Simulation summary

ScPt2Al (Fm-3m); hybrid DFT (HSE06); density of states within about 0.2 eV of the Fermi energy: 0.336 states/eV per atom; Fermi velocity averaged over the Fermi surface: 9.291 10⁵ m/s
manganese copper tin sulfide Mn2CuSnS4 (#121), on the lattice of Mn2AgSnS4; DFT (PBEsol); density of states within about 0.2 eV of the Fermi energy: 0.509 states/eV per atom; highest spin magnetic moment among all atomic sites: 3.818 μ_B
PtTi2Se2Te4 (#187); mBEEF; density of states within about 0.2 eV of the Fermi energy: 0.548 states/eV per atom
Ga2B3NAs4 (#160), on the lattice of Ga2B3NP4; r²SCAN-L; density of states within about 0.2 eV of the Fermi energy: 0.099 states/eV per atom
La-Ni-Co compound LaNi4Co (#65); DFT (PBEsol); density of states within about 0.2 eV of the Fermi energy: 1.185 states/eV per atom; spin polarisation of the electronic states near the Fermi level: -60.33 %; highest spin magnetic moment among all atomic sites: 1.335 μ_B
V-Cu compound V5Cu (#123), on the lattice of Nb5Cu; BEEF-vdW; density of states within about 0.2 eV of the Fermi energy: 1.648 states/eV per atom
LaYMgAl (P4mm); AM05; density of states within about 0.2 eV of the Fermi energy: 0.849 states/eV per atom; Fermi velocity averaged over the Fermi surface: 2.190 10⁵ m/s
Mg-La-Al compound Mg4LaAl3 (#123), -3% biaxial strain in the (100) plane, other dimensions held; DFT (r2SCAN); density of states within about 0.2 eV of the Fermi energy: 0.330 states/eV per atom; E(ε) − E(0): 17.16 meV per atom; average in-plane stress (tensile positive): -4.065 GPa
magnesium beryllium zinc telluride Mg2Be2ZnTe5 (#160), at 2 GPa; DFT (PBEsol); density of states within about 0.2 eV of the Fermi energy: 0.243 states/eV per atom
Nb4Co3 (P6/mmm); DFT (LDA); density of states within about 0.2 eV of the Fermi energy: 0.931 states/eV per atom
Nb8Pb (I4/mmm); DFT (LDA); density of states within about 0.2 eV of the Fermi energy: 1.158 states/eV per atom
Mn-Pt-Ni compound MnPtNi2 (#123); DFT (LDA); density of states within about 0.2 eV of the Fermi energy: 1.260 states/eV per atom; spin polarisation of the electronic states near the Fermi level: 27.16 %; arithmetic mean of the Voigt and Reuss shear moduli: 112.2 GPa; modulus of elasticity (Hill average): 291.8 GPa; C11: 346.0 GPa; C12: 203.5 GPa